DFT results

Formula & Symmetry & Case & Functional & Remark & Binding energy to the dislocation (positive if they attract, Fermi level 0.19 eV above the valence band) [eV] & Binding energy to the dislocation (positive if they attract, Fermi level 0.8 eV above the valence band) [eV] \\
\hline
silicon & #227 & Ru substituting for Si at the interstitial-type Frank partial, Burgers vector 1/3⟨111⟩, line along ⟨110⟩, fault plane (111), core structure: 5/7 ring, with every atom fourfold, one defect per 15.4 Å of line & HSE06 on r2SCAN geometries & the same calculation in r2SCAN missed its lab check & 1.18 & 1.18 \\